Calculations on a surface Al atom (bonded to 6 O; 3.1 Å below the surface's top heavy atom; one of 10 alike) of Al₂O₃(11̄02) (α phase, hydroxylated, terminal OH: 4.1 nm⁻², bridging OH: 4.1 nm⁻²) with r2SCAN ΔSCF on r2SCAN+rVV10 geometries yield a core-level Al 2p3/2 binding-energy shift (relative to the substrate's own line) of 0.03 eV, an initial-state part of the Al 2p3/2 shift (relative to the substrate's own line) of -0.06 eV and a final-state (screening) part of the Al 2p3/2 shift (relative to the substrate's own line) of 0.09 eV.
With r2SCAN ΔSCF on r2SCAN+rVV10 geometries, we obtain for a surface Al atom (bonded to 6 Ru and 3 Al, and to 2 C and Co of the adsorbate; 0.2 Å below the adsorbate-free surface's top heavy atom) beside intact adsorbed CoCp(CO)2 on clean RuAl(110) slab (coverage = 1.00/nm2) (remark: its lab check passed, but had no case like this) a core-level Al 2p3/2 binding-energy shift (relative to the substrate's own line) of 0.68 eV, an initial-state part of the Al 2p3/2 shift (relative to the substrate's own line) of 0.70 eV and a final-state (screening) part of the Al 2p3/2 shift (relative to the substrate's own line) of -0.02 eV.
With RPBE ΔSCF on r2SCAN+rVV10 geometries, we obtain for a surface Al atom (bonded to 6 Ni and 2 Al, and to N of the adsorbate; 0.6 Å above the adsorbate-free surface's top heavy atom) beside intact adsorbed HfCp(NMe2)3 on clean NiAl(110) slab (coverage = 1.08/nm2) (remark: its lab check passed, but had no case like this) a core-level Al 2p3/2 binding-energy shift (relative to the substrate's own line) of 0.30 eV.